DFT results

r2SCAN+rVV10 gives the surface formed by adsorbing HF on bare rutile SnO2(110) at an areal density of 3.1 nm⁻² (surface unit cell of 1.29 nm²) (remark: from a provisional projection; sensitive to the slab's thickness) a mean F-Sn ICOHP (added F bonded to 1 Sn) of -5.26 eV and a mean F-Sn bond order ICOBI (added F bonded to 1 Sn) of 0.50.